We ran r²SCAN on the point defect Cd$_{In}$ in InNb$_{2}$C MAX phase (x_Cd = 12.5%) and found that its lattice constant a is 3.185 Å, its lattice constant c is 14.43 Å, its mean distance from the doped site to its 12 nearest neighbours is 3.117 Å and its change in volume per atom is 0.054 %. When Al$_{8}$Mn$_{4}$Zr in I4/mmm is calculated with GGA-PBEsol, the energy of formation is -0.4 eV per atom. We ran GGA-PBEsol on the point defect Sn$_{Hf}^{×}$ in SnHfO$_{4}$ in Cmmm (24 atoms per supercell) and found that its computed widest gap near the Fermi level is 1.882 eV and its computed gap between filled and empty levels is 1.882 eV. When body-centered cubic W (110) (8.9 Å thick film) is calculated with GGA-PBEsol, the work function is 4.9 eV. When it is measured, the work function is 5 eV (single crystal, (110) face, thermionic emission). We ran GGA-PBE on wurtzite InP (11-20) in P6$_{3}$mc (8.4 Å thick film) and found that its surface energy is 0.5 J/m². Experimentally, InP (F-43m) has a surface energy of 0.86 J/m² (single crystal, (110) face, indentation bend fracture). When a neutral C-on-Si antisite (site 5 of 5) in Si5C3Ge2 in R3m (30-atom cell) is calculated with revPBE, the density of states within about 0.4 eV of the Fermi level is 0.208 states/eV per atom. We ran vdW-DF on TiIrO4 in Cmmm and found that its density of states within about 0.4 eV of the Fermi level is 0.370 states/eV per atom. When the point defect Sn$_{Sb}$ (next to 1 Cd and 3 In) in CdInSrSb$_{2}$ in P3m1 (x_Sn = 25%) is calculated with LAK, the density of states within about 0.4 eV of the Fermi level is 0.210 states/eV per atom. When a nanosheet of ZrHfS$_{2}$Se$_{2}$ is calculated with r²SCAN, the electron affinity is 5.2 eV. When Sn$_{2}$CuLi (11-20) in P-3m1 (6.4 Å thick film) is calculated with GGA-PBE, the work function is 4.2 eV. We ran DFT-LDA on SiGe$_{3}$N$_{4}$O$_{2}$ in P1 (remark: doubtful) and found that its hole mass (harmonic mean over directions) is 2.314 m_e. When C14 Co$_{2}$Ta (10-10) in P6$_{3}$/mmc (8.3 Å thick film) is calculated with GGA-PBE, the mean distance to the nearest neighbour is 2.442 Å, the distance between the film's outermost nuclei is 6.983 Å and the shortest distance between two atoms is 2.242 Å. When the point defect V$_{Ba}^{×}$ in ZrBaO$_{3}$ in I4/mcm (30 atoms per supercell) is calculated with GGA-PBE (remark: doubtful), the net spin moment of the cell is 1.977 μB. We ran GGA-PBE on the point defect O$_{N}$ in AlHf$_{3}$N in Cmcm (1 out of 6) (remark: doubtful: it includes the strain energy of another functional's geometry) and found that its substitution energy is -1.1 eV. When the (11-20) surface of LaLuCO in R3m (5.3 Å film) is calculated with GGA-PBEsol, the surface energy is 1.8 J/m². When the (100) surface of theta-Al2O3 in C2/m (11.5 Å film) is calculated with HSE06@PBE, the computed smallest direct gap is 6.288 eV. As measured, bulk Al2O3 (α (sapphire), R-3c) has a band gap of 8.8 eV. When IrWO$_{4}$ (100) in Cmmm (6.6 Å thick film) is calculated with GGA-PBE, the mean distance to the nearest neighbour is 1.936 Å, the distance between the film's outermost nuclei is 6.360 Å and the shortest distance between two atoms is 1.802 Å. When the point defect Sn$_{In}$ in Ga$_{3}$InTe$_{2}$Se$_{2}$ in P3m1 (x_Sn = 11.1%) is calculated with r2SCAN+D3(BJ), the computed widest gap near the Fermi level is 0.743 eV and the computed gap between filled and empty levels is 0.000 eV. When a sheet of MoReSe4 in Cm (2 layers) is calculated with PBE+D3(BJ), the work function is 4.2 eV. When the point defect V$_{Te}^{×}$ in WTaSe$_{3}$Te in P3m1 (24 atoms per supercell) is calculated with rVV10 (remark: doubtful), the density of states within about 0.4 eV of the Fermi level is 0.468 states/eV per atom. We ran GGA-PBE on the point defect V$_{Sn}^{×}$ in a sheet of SnO (36 atoms per supercell) and found that its work function is 5.1 eV. When NiPtGeSi in Pmn2$_{1}$ is calculated with MACE-MPA-0 (machine-learned potential) (remark: without LO-TO splitting), the top optical phonon is 329 cm⁻¹. We ran PBE+D3(BJ) on a nanosheet of WS$_{2}$ in P6$_{3}$/mmc (1 monolayer) and found that its cleavage energy is 0.6 J/m². We ran HSE06@PBE on a nanosheet of Bi$_{2}$SeTe$_{2}$ in R3m (1 monolayer) (remark: doubtful) and found that its ionization potential is 6.1 eV. We ran PET-OMat-S+D3(BJ) (machine-learned potential) on CdMgI$_{4}$ in C2/m and found that its shear modulus (Hill average) is 9.44 GPa, its Young's modulus (Hill average) is 24.30 GPa and its Poisson's ratio (Hill average) is 0.287. We ran WC on C54 TiSi2 in Fddd and found that its density of states within about 0.4 eV of the Fermi level is 0.357 states/eV per atom. We ran HSE06@PBE on the (100) surface of CsO3Cl in Pmn21 (9.8 Å film) and found that its ionization potential is 7.3 eV. When Hf2ZrTiO8 in Pm is calculated with GGA-PBEsol, the lattice constant a is 5.323 Å, the lattice constant b is 3.393 Å and the lattice constant c is 7.572 Å. When fluorite-type CoSi$_{2}$ (111) in Fm-3m (6.1 Å thick film) is calculated with SevenNet-l3i5 (machine-learned potential), the surface energy is 1.5 J/m². We ran PET-OMat-S (machine-learned potential) on SnAu$_{2}$Sc$_{2}$Ge in P-4m2 and found that its energy of formation is -0.7 eV per atom. We ran GGA-PBE on Ti$_{2}$FeS$_{2}$Se$_{2}$ (001) in C2/m (10.5 Å thick film) (remark: doubtful: it includes the strain energy of another functional's geometry) and found that its surface energy is 1.1 J/m². When a nanosheet of Mo$_{3}$SSe$_{5}$ in Cm (3 layers thick) is calculated with PBE+D3(BJ) (remark: doubtful), the electron affinity is 3.7 eV.